Simulation summary

crystal	symmetry	case	method	remark	mean outward shift of the defect site's first shell of neighbours [Å]	largest shift of a host atom [Å]
C1 N1 Nb1 Ta1	P6₃mc	neutral missing N atom (VN), 32-atom supercell	r²SCAN	-	0.047	0.060
As2 Ga3 In3 P4	Pmm2	neutral P antisite on the As site (PAs) (next to 4 In), 24-atom supercell	r²SCAN	-	-0.057	0.059
Cu1 In2 Pd9	P4/mmm	neutral missing Pd atom (VPd) (site 1 of 4), 24-atom supercell	r²SCAN	-	-0.063	0.100
C2 Ge5 Si6 Sn1	P1	neutral missing C atom (VC) (next to 3 Si and 1 Sn), 28-atom supercell	r²SCAN	-	-0.123	1.388
C1 Sc3 Si1	Pm-3m	neutral Si antisite on the C site (SiC), 35-atom supercell	r²SCAN	-	0.158	0.158
Pb3 S4 Sn1	Amm2	neutral S antisite on the Pb site (SPb) (site 1 of 2), 24-atom supercell	r2SCAN+rVV10	-	0.059	0.212
Cu1 Mg1 Rh1 Zr1	F-43m	neutral Cu antisite on the Mg site (CuMg), 32-atom supercell	r²SCAN	-	-0.015	0.044
C2 N5 Zr7	C2/m	neutral missing N atom (VN) (site 1 of 3), 42-atom supercell	r²SCAN	-	0.053	0.060
Ge1 Mg1 O6 Sc2	R3	neutral Mg antisite on the Sc site (MgSc) (site 1 of 2), 40-atom supercell	r²SCAN	-	0.001	0.038
Ag9 Ga1 In2	P4/mmm	neutral missing Ag atom (VAg) (site 4 of 4), 24-atom supercell	r²SCAN	-	-0.046	0.128
Ag1 F4 Rh1	P2₁/c	neutral Ag antisite on the Rh site (AgRh), 24-atom supercell	r²SCAN	-	0.266	0.473
LaScNi4	F-43m	neutral La vacancy, 24-atom cell	r²SCAN	-	-0.194	0.836
Rb3NiO2	P41212	neutral Rb vacancy (4-fold site), 24-atom cell	r²SCAN	-	0.047	3.150
C3 Cl4 Se2	P2₁/m	neutral missing Cl atom (VCl) (site 3 of 3), 36-atom supercell	r2SCAN+D3(BJ)	-	0.024	0.538
Al4 Co2 Ta1 Ti1	Pmm2	neutral missing Ti atom (VTi), 32-atom supercell	r²SCAN	-	0.014	0.197
C3 Ru2 Ti5	R-3m	neutral missing Ti atom (VTi) (site 3 of 3), 40-atom supercell	r²SCAN	-	0.071	0.203
As1 Sb3 Te3	C2/m	neutral missing Te atom (VTe) (site 2 of 3), 42-atom supercell	rVV10	-	-0.197	0.256
TiNb2Cu	P4mm	neutral Ti-on-Nb antisite (next to 2 Cu, 8 Nb and 4 Ti), 32-atom cell	r²SCAN	-	-0.002	0.043
Pt12Pd3Ga	P4/mmm	neutral Pt vacancy (site 4 of 5), 32-atom cell	r²SCAN	-	-0.045	0.115
Ni14 Si1 V1	P4/mmm	neutral missing Ni atom (Va(Ni)) (site 4 of 5), 32-atom supercell	r²SCAN	doubtful	-0.045	0.086
TaVMn	Imma	neutral V-on-Ta antisite, 36-atom cell	r²SCAN	doubtful	-0.017	0.034
Al1 Pd5 Pt2	Pbam	neutral Pd antisite on the Al site (PdAl), 32-atom supercell	r²SCAN	-	0.031	0.058
In3Ga3Al2Sb8	Cm	neutral Sb vacancy (next to 4 Ga), 48-atom cell	r²SCAN	-	-0.353	0.648
Ga2 Sc5 Te1	Fmmm	neutral missing Sc atom (VSc) (12-fold site), 32-atom supercell	r²SCAN	-	-0.033	0.260
Hf4ZnAlN2	P-6m2	neutral N vacancy, 32-atom cell	r²SCAN	-	0.041	0.044
Al1 Ge1 Ir2 Mn2 Ti2	P-4m2	neutral Ir antisite on the Ge site (IrGe), 32-atom supercell	r²SCAN	-	0.019	0.082
Ag1 Cu5 P1	P4/mmm	neutral Cu antisite on the P site (CuP), 28-atom supercell	r²SCAN	-	0.054	0.115
La5 Si2 Te1	Fmmm	neutral missing La atom (VLa) (3-fold site), 32-atom supercell	PBEsol	-	0.269	0.490
Cd6 Hg1 Se7	R3m	neutral missing Cd atom (VCd) (site 1 of 6), 42-atom supercell	r²SCAN	-	-0.189	0.290
Al4 Co2 Nb1 Ru3	P4mm	neutral missing Ru atom (VRu) (next to 8 Al, 2 Co and 4 Ru), 40-atom supercell	r²SCAN	-	0.000	0.041
As1 Bi1 Ca2	P4/mmm	neutral Bi antisite on the As site (BiAs), 32-atom supercell	r²SCAN	-	0.197	0.312
Au7 Sb3	P-1	neutral Au antisite on the Sb site (AuSb) (10-fold site), 30-atom supercell	PBEsol	-	-0.054	0.071